Calculations on a (210) slab of La2HfO5 (space group Pnma) (terminated by 3 O, with 2 O beneath, from the bulk band edges) with HSE06 yield an electron affinity χ of 1.26 eV. Calculations on the (010) surface of BaLaAlTe4 (space group P21/m) (ending in Te over BaLaAlTe2, from the bulk band edges) with r²SCAN+rVV10 yield an electron affinity χ of 4.18 eV. With HSE06, we obtain for a (001) slab of BaMnO(BO3) (space group Pnma) (O-terminated, with B, 2 O, Ba and O beneath, from the bulk band edges) an electron affinity χ of 2.22 eV. Calculations on the (010) surface of Ba3Al2Se6 (space group C2/c) (ending in Ba over 2 Se, from the bulk band edges) with HSE06 yield an electron affinity χ of 0.80 eV. With HSE06, we obtain for the (011) surface of Ag2ZnSiS4 (space group Pc) (ending in half a plane of Ag over S, from the bulk band edges) an electron affinity χ of 3.67 eV. With r2SCAN, we obtain for the (001) surface of MgMo3S4 (space group P-1) (ending in MgS over S, from the bulk band edges) an electron affinity χ of 3.96 eV. With r2SCAN, we obtain for the (001) surface of LaCuMnSe3 (space group P21/m) (ending in Se over MnSe, from the bulk band edges) an electron affinity χ of 4.26 eV. With HSE06, we obtain for a (110) slab of BaSrHfSnO6 (space group F-43m) (terminated by half a plane of O, with BaSrHfSnO2 beneath, from the bulk band edges) an electron affinity χ of 1.52 eV. With HSE06, we obtain for a (001) slab of beta-GeS2 (terminated by 3 S, with 2 S beneath, from the bulk band edges) an electron affinity χ of 3.66 eV. Calculations on a (100) slab of NaAlI4 (space group Pnma) (terminated by 2 I, with Na beneath, from the bulk band edges) with r²SCAN+rVV10 yield an electron affinity χ of 2.50 eV. Calculations on a (001) slab of Sr2YTaO6 (space group I4/m) (O-terminated, with 2 Sr beneath, from the bulk band edges) with HSE06 yield an electron affinity χ of -0.18 eV. With HSE06, we obtain for a (001) slab of Rb2HgO2 (space group I4/mmm) (Rb-terminated, with O beneath, from the bulk band edges) an electron affinity χ of 0.26 eV. With HSE06, we obtain for a (100) slab of InGeSbO6 (space group P42nm) (terminated by 2 O, with O beneath, from the bulk band edges) an electron affinity χ of 6.55 eV. With HSE06, we obtain for a (010) slab of CsHg5Cl11 (space group C2/m) (terminated by 2 Cl, with 2 Hg beneath, from the bulk band edges) an electron affinity χ of 4.14 eV. With HSE06, we obtain for a (001) slab of Fe4O5 (space group Cmcm) (O-terminated, with Fe and O beneath, from the bulk band edges) an electron affinity χ of 4.24 eV. Calculations on a (101) slab of Cs3MgH5 (space group I4/mcm) (terminated by half a plane of H, with H and Cs beneath, from the bulk band edges) with HSE06 yield an electron affinity χ of 0.82 eV.